[AM05] B2 CoAl (Pm-3m): N(E) within ~0.2 eV of EF = 0.490 states/eV per atom, average electron speed at the Fermi level = 3.124 10⁵ m/s
[LDA] In2GaSb3 (No. 44): volume = 31.6 A^3/atom